Simulation summary

Crystal  Symmetry  System  Method  Remark  Result
reaction Ti(N(CH3)2)2* → Ti(N(CH3)2)* + N(CH3)2* on Si/Ti-terminated Ti5Si3(0001)  -  -  harmonic transition-state theory on RPBE//rev-vdW-DF2  its magnetic state may differ from rev-vdW-DF2's; the program warned about an electronic state  log10 of the forward rate constant in s⁻¹ (200 °C) 6.8; log10 of the forward rate constant in s⁻¹ (300 °C) 7.8; log10 of the forward rate constant in s⁻¹ (400 °C) 8.6
CH3CH2CH2* → CH3CHCH2* + H* on the Si-terminated tetragonal MoSi2(112) surface  -  -  harmonic transition-state theory on optB88-vdW//rev-vdW-DF2  the same calculation in rev-vdW-DF2 missed its lab check on barriers; the barrier may be too low, as DFT didn't follow the whole path  log10 of the forward rate constant in s⁻¹ (200 °C) -3.8; log10 of the forward rate constant in s⁻¹ (300 °C) -0.7; log10 of the forward rate constant in s⁻¹ (400 °C) 1.4; log10 of the backward rate constant in s⁻¹ (300 °C, per site at unit coverages) 1.4
reaction Ir(CH2CHCHCH2)Cp(g) + 121/12 O2(g) → Ir(s) + 9 CO2(g) + 10/3 H2(g) + 13/6 H2O(g)  -  -  ωB97M(2) with measured sublimation enthalpies  the same calculation in ωB97M-V missed its lab check  reaction enthalpy at 298 K -43.42 eV
B2 RuAl  Pm-3m  Sc on Ru's site  RPBE  not checked against measurements  relaxation volume 9.2 Å³; slope of the formation energy with tensile biaxial strain in the (001) plane -118 meV/%; slope of the formation energy with tensile strain under uniaxial stress along [100] -40 meV/%
F⁻ + SiH3⁺ ion-pair channel of gas-phase SiH3F under electron impact  -  -  B2GP-PLYP-D3(BJ)//ωB97X-D3(BJ)  not checked against measurements  thermochemical threshold energy at 0 K 11.06 eV
zinc blende gallium monophosphide  -  nearest-neighbor V_Ga–V_P pair, charge -3, spin 1/2, about Cs symmetry, nucleus: Ga with 4 P at 2.35 to 2.37 Å, 3.98 Å from the atom with the most spin  r²SCAN on HSE06 geometries  the isotropic part lacks core polarization; in a test radical the isotropic part was over 25% off the all-electron value  isotropic ⁶⁹Ga hyperfine coupling a 128 MHz; axial ⁶⁹Ga hyperfine coupling b (A∥ = a + 2b) 5.71 MHz
CF_ad → Cad + F_ad on the (110) surface of Mo  -  -  rev-vdW-DF2  not checked against measurements  reaction energy (each species adsorbed separately) -1.49 eV
baddeleyite-type hafnium(IV) oxide  -  nearest-neighbor F_O–N_O pair, charge -1, spin 1/2, on the O site with 4 Hf at a mean 2.20 Å and the O site with 3 Hf at a mean 2.08 Å, about C1 symmetry, nucleus: N with 4 Hf at 2.11 to 2.19 Å, part of the defect, 4.56 Å from the atom with the most spin  HSE06  -  isotropic ¹⁴N hyperfine coupling a 0.22 MHz; axial ¹⁴N hyperfine coupling b (A∥ = a + 2b) 0.07 MHz; quadrupole coupling eQVzz/h of ¹⁴N 0.41 MHz; field-gradient asymmetry η 0.14; net spin on the atom (in its Voronoi cell) 0.001 electrons
CH2CO_ad → CH2C_ad + O_ad on IrSi (011) (Si-terminated, axes b < a < c)  -  -  rev-vdW-DF2  this method missed its lab check  activation barrier from the adsorbed reactant 1.50 eV; energy of the transition state relative to the gas-phase reactant -0.57 eV
pristine Al(111)  -  O atom (bonded to H and C, and to Al of the surface) of intact adsorbed MeOH, θ = 0.91 nm⁻²  RPBE ΔSCF on r²SCAN+rVV10 geometries  its lab check passed, but had no case like this  core-level O 1s binding energy (from the Fermi level, calibrated to one measured line) 534.04 eV
cubic NiAl (nickel monoaluminide)  Pm-3m, No. 221  free-standing 1.29 nm thick (100) film, 9-atomic-layer slab, Al termination on both surfaces, ordered H overlayer adsorbed on the upper one at a coverage of 6.1 atoms/nm², 300 K, current ∥ [010]  RPBE on rescaled r²SCAN geometries  not checked against measurements  ballistic conductance per width (Fermi level shifted by -0.2 eV) 14.0 G₀/nm; ballistic conductance per width (Fermi level shifted by -0.1 eV) 14.3 G₀/nm; ballistic conductance per width (Fermi level shifted by +0.1 eV) 13.9 G₀/nm; ballistic conductance per width (Fermi level shifted by +0.2 eV) 13.6 G₀/nm
bare (001) surface of C54-TiSi2  -  reacted SiHMe3 (split into C3H9Si (on Si and Ti) and H (on Si and Ti)), θ = 0.64 nm⁻²  r²SCAN on r²SCAN+rVV10 geometries  the thin slab distorts; the surface is metastable, as it has a lower form; other products may be lower  work function with the adsorbate 3.46 eV
tetragonal (P42/nmc) HfO2 co-doped with 6.25 at.% Sc and 6.25 at.% Nb (cation basis)  -  fully relaxed, single Hf28Sc2Nb2O64 SQS  LDA  not checked against measurements  shortest edge of the pseudocubic cell 5.005 Å; middle edge of the pseudocubic cell 5.008 Å; longest edge of the pseudocubic cell 5.112 Å
gaseous Rh(acac)  -  name: (acetylacetonato)rhodium  PBE0-D3(BJ)//ωB97X-D3(BJ)  not checked against measurements; a ground state's spin is unsure  vertical ionization energy 6.96 eV; adiabatic ionization energy 6.83 eV; vertical electron affinity 0.50 eV; adiabatic electron affinity 0.63 eV; anion vertical detachment energy 0.72 eV
adsorbate-free Si(100) with buckled Si-Si dimers in a p(2×2) arrangement  -  C atom (bonded to 2 O and C, and to Si of the surface) of intact adsorbed acetic acid, θ = 0.85 nm⁻²  PBEsol ΔSCF on r²SCAN+rVV10 geometries  not checked against measurements  core-level C 1s binding-energy shift (relative to C bonded to 2 O and C in gaseous AcOH) -3.43 eV
amorphous Si3N4 at surface coverages of 4.3 nm⁻² for NH2 and 4.3 nm⁻² for NH  -  band of the N-H stretch of weakly hydrogen-bonded NH bonded to two Si (one mode per cell), 1.2 nm² surface cell  r²SCAN+rVV10  such values missed their lab check in r2SCAN+rVV10; one small patch, and a learned potential made the glass; rough for a hydrogen-bonded group  anharmonic wavenumber (Morse estimate) 3290 cm-1
B-substituted wurtzite GaN (8.33% cation-site substitution)  -  film orientation (0001), +2% biaxial strain, single quasi-random Ga44B4N48 supercell, mono-domain  r2SCAN  the same calculation in r2SCAN+rVV10 missed its lab check  piezoelectric constant d33,f of a clamped film (along its normal) 2.28 pm/V
wurtzite zinc monoxide  -  nearest-neighbor F_O–N_O pair, lowest-energy configuration for each charge state  r2SCAN  not checked against measurements  relaxation volume (charge +1, Fermi level at the valence band top) 6.1 Å³; relaxation volume (charge +1, Fermi level at the conduction band bottom) 7.7 Å³; slope of the formation energy with tensile biaxial strain in the (001) plane (charge +1, Fermi level at the valence band top) -49 meV/%; slope of the formation energy with tensile strain under uniaxial stress along [100] (charge +1, Fermi level at the valence band top, minimum over orientations) -26 meV/%; slope of the formation energy with tensile strain under uniaxial stress along [100] (charge +1, Fermi level at the valence band top, maximum over orientations) 14 meV/%
the gas-phase ion-pair formation e⁻ + Ru(CO)3(NH3) → Ru(CO)2(NH3)⁻ + CO⁺ + e⁻  -  -  r²SCAN-D4//ωB97X-D3(BJ)  not checked against measurements  thermochemical threshold energy at 0 K 14.98 eV
reactant complex of the gas-phase reaction Hf(N(CH3)2)3Cp + cyclo[NHSiH2NHSiH2] → Hf(cyclo[NSiH2NHSiH2])(N(CH3)2)2Cp + HN(CH3)2  -  singlet; second reactant: a molecular model of a silazane ring of two Si; surface modeled: silicon nitride  ωB97X-D3(BJ)  -  N-Si distance (additional bond between the two reactants) 1.99 Å; N-Si Mayer bond order (additional bond between the two reactants) 0.60; total Hirshfeld charge on the first reactant's atoms 0.17 e
otherwise H-passivated (11-20) surface of 4H-SiC  -  band of the antisymmetric deformation of SiH3 bonded to C (the lower in wavenumber of 2 such; one mode per cell) at the reacting site after the step SiH4(g) → SiH3* + H* (at two bonded surface atoms (bare Si and bare C)), 1.1 nm² surface cell  rev-vdW-DF2  the product may have lower forms  harmonic wavenumber 918 cm-1
the gas-phase ion-pair formation e⁻ + ZrCpH → ZrH⁺ + Cp⁻ + e⁻  -  -  B2GP-PLYP-D3(BJ)//ωB97X-D3(BJ)  not checked against measurements  thermochemical threshold energy at 0 K 9.63 eV
the reactant complex of the gas-phase oxidative addition Ir(MeCp) + SiH2Cl2 → Ir(SiH2Cl)(MeCp)Cl  -  triplet  ωB97X-D3(BJ)  -  Si-Cl distance (bond that the reaction breaks) 2.05 Å; Si-Cl Mayer bond order (bond that the reaction breaks) 1.14; Ir-Si distance (bond that the reaction forms) 5.29 Å; Ir-Si Mayer bond order (bond that the reaction forms) 0.00; Ir-Cl distance (bond that the reaction forms) 5.69 Å; Ir-Cl Mayer bond order (bond that the reaction forms) 0.00
bare Co(0001)  -  Cl atom (in Cl2MoO; bonded to Mo) of reacted MoOCl4 (split into Cl2MoO (on Co) and 2 × Cl (on Co)), coverage 1.19 per nm²  r²SCAN on r²SCAN+rVV10 geometries  other products may be lower  Bader charge of Cl (ground state) -0.51 e; Bader charge of Cl (with the core hole, counting its charge) 0.02 e; adsorbate's gain of Bader electrons with the core hole (which overstates the charge transfer) 0.85